[r2SCAN] the (221) twin boundary in monoclinic HfO2: shortest Hf-Hf distance = 3.02 Å, shortest Hf-O distance = 1.93 Å, shortest O-O distance = 2.43 Å
[r2SCAN] Σ75 (7-51)[11-2] symmetric tilt grain boundary in rock-salt HfN: shortest Hf-Hf distance = 3.04 Å, shortest Hf-N distance = 2.04 Å, shortest N-N distance = 2.81 Å